Calculated properties

ScAlO3(001) (Pnma) on top of LiCl(100) (Fm-3m)
functional: r2SCAN+rVV10
work of separation: 0.757 J/m²
shortest distance across: 1.89 Å
interface dipole: 0.629 eV

Al5C3N(0001) (P6_3/mmc) on top of NiO(100) (Fm-3m)
functional: r2SCAN+rVV10
work of separation: 1.83 J/m²
shortest distance across: 1.96 Å
interface dipole: 0.213 eV

YPt3(100) (Pm-3m) on top of BaTiO3(100) (P4mm)
functional: r2SCAN+rVV10
remark: this method failed a lab check: work of separation
work of separation: 2.87 J/m²

Zr5Ge3(10-10) (P6_3/mcm) on top of CaGeN2(001) (I-42d)
functional: r2SCAN+rVV10
remark: this method failed a lab check: work of separation
work of separation: 3.30 J/m²

I4/mmm Na4OI2(001) on P31c Si3N4(10-10)
functional: r2SCAN+rVV10
work of separation: 0.695 J/m²
shortest distance across: 2.26 Å
interface dipole: -0.637 eV

AgGaTe2(110) (I-42d) on top of AlNbO4(20-1) (C2/m), lattice match 3
functional: r2SCAN+rVV10
work of separation: 0.304 J/m²
shortest distance across: 1.95 Å
interface dipole: 0.127 eV

Pt(111) (Fm-3m) on top of VIr3(111) (Pm-3m)
functional: r2SCAN+rVV10
work of separation: 4.89 J/m²
shortest distance across: 2.70 Å
contact potential: 0.259 eV

Al(111) (Fm-3m) on top of BAs(110) (F-43m)
functional: r2SCAN+rVV10
remark: this method failed a lab check: work of separation
work of separation: 1.29 J/m²